Calculated properties

Task: estimate the rev-vdW-DF2 result for conversion of surface-bound cyclo[C(CCH)CHCHCHCHCH] to cyclo[C(CCH)CCHCHCHCH] by O adatoms, with OH* as co-product, on Mo(110) (remark: not checked against measurements).
Answer: reaction energy for separately adsorbed reactants and products 1.29 eV

Q: What does optB88-vdW//rev-vdW-DF2 give for dissociation of adsorbed SiH2I2 into adsorbed SiHI2 and an adsorbed H atom on Si-terminated IrSi(011) (axes b < a < c) (remark: not checked against measurements)?
A: The reaction energy for separately adsorbed reactants and products is -1.51 eV.

Task: estimate the rev-vdW-DF2//r²SCAN+rVV10 result for the etch step ClF3(g) → ClF (near the surface, with no covalent bond to it) + F (on 1 Si and 1 Ti) + F (on 1 Ti) (ClF3 breaking its Cl-F bond) on bare C54-TiSi2(001) (1.57 nm² supercell) (remark: not checked against measurements; the surface is metastable, as it has a lower form).
Answer: reaction energy referenced to the separated reactants -7.40 eV

Q: What does RPBE//rev-vdW-DF2 give for CH3C(CH2)NC(CH3)N(a) → CH3C(CH)NC(CH3)N(a) + H(a) on NiAl(110)-Al/Ni (remark: not checked against measurements)?
A: The reaction energy for separately adsorbed reactants and products is 0.38 eV.